Task: estimate the HSE06 result for Cl substituting for Se (next to 6 Pb) in Pb4SnS3Se2 [Cm] (1 in 6).
Answer: ΔE_sub -0.04 eV

Task: estimate the HSE06 result for Si-site Ir (IrSi) in Mn5Si3-type Y₅Si₃ (site fraction 1/12).
Answer: ΔE_sub 0.46 eV

Task: estimate the vdW-DF result for Cd-site Hg (HgCd) in orthorhombic Ca₂CdBi₂ [Cmc2₁] (site fraction 1/6) (remark: doubtful: it includes the strain energy of another functional's geometry).
Answer: ΔE_sub -0.17 eV

Q: What does PBEsol give for Bi substituting for As (3-fold site) in Ca3Cu2Mn2As4 [P-3m1] (1 in 12)?
A: The ΔE_sub is 1.39 eV.

Task: estimate the HSE06 result for Sb substituting for Pt in PtTeCl2 [P21/m] (1 in 8) (remark: doubtful: it includes the strain energy of another functional's geometry).
Answer: ΔE_sub 1.36 eV

Task: estimate the r2SCAN+SOC result for Ag-site In (InAg) (4-fold site) in orthorhombic Sr₂Ag₃ZnAl₄ [C222] (site fraction 1/9).
Answer: ΔE_sub -0.27 eV

Q: What does r2SCAN give for Co substituting for Pt in A15 Mo3Pt [Pm-3n] (1 in 8)?
A: The ΔE_sub is 0.80 eV.

Task: estimate the rev-vdW-DF2 result for Se-site Br (BrSe) in trigonal Hf₂SnS₅Se [P3m1] (site fraction 1/4).
Answer: ΔE_sub -0.30 eV

Task: estimate the PBEsol result for Au substituting for Nb in Li3NbO4 [I-43m] (1 in 4).
Answer: ΔE_sub 10.52 eV

Q: What does r2SCAN give for Sr-site K (KSr) in rhombohedral BaSrPtZn [R3m] (site fraction 1/7)?
A: The ΔE_sub is 0.86 eV.

Q: What does r2SCAN+rVV10 give for Pt-site Au (AuPt) in tetragonal Pt₂CuAl₂ [P4/mbm] (site fraction 1/12)?
A: The ΔE_sub is 1.53 eV.

Task: estimate the PBEsol result for O-site Be (BeO) (site 1 of 3) in γ-trititanium pentaoxide [C2/c] (site fraction 1/20).
Answer: ΔE_sub 5.75 eV

Task: estimate the LDA result for Sb-site Ge (GeSb) (site 1 of 2) in triclinic ordered InAs₀.₅Sb₀.₅ [P1] (site fraction 1/8) (remark: doubtful: it includes the strain energy of another functional's geometry).
Answer: ΔE_sub 0.78 eV

Task: estimate the LDA result for Si-site Ge (GeSi) in orthorhombic HfWSi [Pnma] (site fraction 1/8) (remark: doubtful: it includes the strain energy of another functional's geometry).
Answer: ΔE_sub 0.61 eV

Q: What does HSE06+D3(BJ) give for Se-site Cd (CdSe) (site 1 of 2) in epsilon-indium(II) selenide (site fraction 1/16) (remark: doubtful)?
A: The ΔE_sub is 3.03 eV.

Q: What does r2SCAN give for B-site Ga (GaB) (site 1 of 3) in tetragonal BaYB₁₂ [P4/mmm] (site fraction 1/24)?
A: The ΔE_sub is 2.54 eV.